[HSE06 at r2SCAN's lattice] 4H-SiC (P63mc), Ti on Si's site next to interstitial O, 4H polytype, charge -2, Cs symmetry, atom: the defect's O, with 3 Si and 1 Ti as neighbours: Einstein wavenumber ν̃_E in the stiffest direction with the remaining atoms held fixed = 680 cm^-1
[DFT (r2SCAN)] diamond cubic Si, Mg_Si, charge -2, Td symmetry, atom: the defect's Mg, with 4 Si as neighbours: Einstein wavenumber ν̃_E in the stiffest direction with the remaining atoms held fixed = 313 cm^-1, single-atom vibrational frequency along the axis of intermediate stiffness with all other atoms frozen = 313 cm^-1, lowest vibrational wavenumber from the single-atom partial Hessian (all other atoms frozen) = 307 cm^-1, Einstein frequency along the stiffest axis (all other atoms fixed, 64-site supercell, single k-point) = 326 cm^-1